Computed values

With r2SCAN, we obtain for orthorhombic PdSe2F (C2221) (+3% uniaxial strain along [100]) a longest Se–X distance (X = first-shell neighbor) of 2.830 Å and an average lateral strain of -0.962 %.

With r2SCAN, we obtain for monoclinic Ta2Se3 (P21/m) (-2% biaxial strain in the (010) plane) a longest Se–X distance (X = first-shell neighbor) of 2.962 Å and an εzz (z normal to the (010) plane) of 1.508 %.

With r2SCAN, we obtain for Sb3Se2 (R-3m) (-3.6% biaxial strain in the (0001) plane) (remark: doubtful) a longest Se–X distance (X = first-shell neighbor) of 3.480 Å.

With r2SCAN+D3(BJ), we obtain for monoclinic ZrSn2S4Se2 (Cm) (-0.75% biaxial strain in the (010) plane) a longest Se–X distance (X = first-shell neighbor) of 2.793 Å and an εzz (z normal to the (010) plane) of 0.246 %.

With r2SCAN, we obtain for monoclinic Pb2MgSnSe4 (P2/m) (+0.75% uniaxial strain along [010]) a longest Se–X distance (X = first-shell neighbor) of 3.141 Å and an average lateral strain of -0.220 %.

Calculations on monoclinic Mo2SSe2Te (Pm) (-2% biaxial strain in the (001) plane) with HSE06+D3 yield a longest Se–X distance (X = first-shell neighbor) of 2.504 Å and an εzz (z normal to the (001) plane) of 1.176 %.

With r2SCAN, we obtain for orthorhombic MgZnSSe (Pmm2) (at 2 GPa) a longest Se–X distance (X = first-shell neighbor) of 2.514 Å and a ΔV/V0 of -2.986 %.

With r2SCAN+rVV10, we obtain for monoclinic TlGaSSe (C2/m) (+1.5% uniaxial strain along [100]) a longest Se–X distance (X = first-shell neighbor) of 2.837 Å and an average lateral strain of -1.051 %.

With r2SCAN, we obtain for GaPSSe3 (P1) (+1.5% biaxial strain in the (001) plane) a longest Se–X distance (X = first-shell neighbor) of 2.430 Å and an εzz (z normal to the (001) plane) of -1.569 %.

Calculations on HgSe (Pnma) with r2SCAN+D3(BJ) yield a longest Se–X distance (X = first-shell neighbor) of 2.632 Å.

Calculations on α-GeSe (Pnma) (+0.5% uniaxial strain along [010]) with r2SCAN+rVV10 yield a longest Se–X distance (X = first-shell neighbor) of 2.565 Å and an average lateral strain of -0.240 %.

Calculations on monoclinic ZrSeTe (C2/m) (-1.6% uniaxial strain along [100]) with r2SCAN+rVV10 yield a longest Se–X distance (X = first-shell neighbor) of 2.686 Å and an average lateral strain of 0.347 %.

Calculations on triclinic AlInGa2S4Se2 (P1) (+0.8% uniaxial strain along [010]) with HSE06 yield a longest Se–X distance (X = first-shell neighbor) of 2.502 Å and an average lateral strain of -0.163 %.

Calculations on monoclinic ordered In2S0.5Se0.5 (C2/m) (+1% biaxial strain in the (001) plane) with r2SCAN yield a longest Se–X distance (X = first-shell neighbor) of 2.952 Å and an εzz (z normal to the (001) plane) of -1.240 %.

Calculations on orthorhombic TeSe3O8 (Ama2) (-3% uniaxial strain along [010]) with r2SCAN+D3(BJ) yield a longest Se–X distance (X = first-shell neighbor) of 1.811 Å and an average lateral strain of 0.799 %.

Calculations on monoclinic ZrIr2SSe5 (Cm) (at 4.5 GPa) with r2SCAN+rVV10 yield a longest Se–X distance (X = first-shell neighbor) of 2.661 Å and a ΔV/V0 of -8.417 %.

With r2SCAN, we obtain for LiCdInSe3 (Cm) (+2.4% biaxial strain in the (001) plane) a longest Se–X distance (X = first-shell neighbor) of 2.706 Å and an εzz (z normal to the (001) plane) of -2.730 %.

With r2SCAN, we obtain for orthorhombic Mg2Cd3S4Se (Imm2) a longest Se–X distance (X = first-shell neighbor) of 2.634 Å.

Calculations on monoclinic Mg2Cd4TeSSe4 (C2/m) (-2.25% biaxial strain in the (001) plane) with r2SCAN yield a longest Se–X distance (X = first-shell neighbor) of 2.878 Å and an εzz (z normal to the (001) plane) of 1.710 %.

With r2SCAN, we obtain for LiInSSe (I212121) (+1.5% uniaxial strain along [100]) a longest Se–X distance (X = first-shell neighbor) of 2.584 Å and an average lateral strain of -0.525 %.

With r2SCAN, we obtain for orthorhombic Sc3Se2S (Immm) (+2% uniaxial strain along [001]) a longest Se–X distance (X = first-shell neighbor) of 2.868 Å and an average lateral strain of -0.580 %.

With r2SCAN, we obtain for monoclinic Na2Ga2OSe3 (C2) (-0.5% uniaxial strain along [010]) a longest Se–X distance (X = first-shell neighbor) of 2.427 Å and an average lateral strain of 0.213 %.